Calculated properties

Formula & Symmetry & Case & Functional & Remark & Average electron effective mass [mₑ] \\
\hline
La$_{4}$SeS$_{3}$O$_{4}$ & Cm, no. 8 & at 6 GPa & LAK & doubtful & 0.59 \\
C2H8CdI2N4S2 & P21/c & - & SG4 & - & 0.90 \\
rhombohedral BiFeO$_{3}$ & - & -1% biaxial strain in the (11-20) plane & HSE06 & - & 1.88 \\
KAuC$_{2}$N$_{2}$ & R$\bar{3}$m, no. 166 & - & PBEsol & - & 0.66 \\
GeSi5 & P2/c & - & GFN1-xTB (tight binding) & - & 0.32 \\
GeSi4C4Sn & I-4 & - & r²SCAN+D3(BJ) & - & 0.28 \\
SrZnO2 & R-3m & -2% biaxial strain in the (10-10) plane & vdW-DF2 & - & 0.50 \\
Al$_{2}$SSe$_{2}$ & Cc, no. 9 & - & PBEsol & - & 0.22 \\
SnZrO$_{3}$ & Amm2, no. 38 & +1% biaxial strain in the (010) plane & PBEsol & - & 0.37 \\
YScO3 & Pmn21 & - & HSE06 & - & 0.68 \\
Zn$_{2}$P$_{2}$O$_{7}$ & P2$_{1}$/c, no. 14 & - & r²SCAN+D3(BJ)-ATM & - & 0.43 \\
PbTiAs$_{2}$O$_{8}$ & C2/m, no. 12 & +3% biaxial strain in the (010) plane & PBEsol & - & 1.13 \\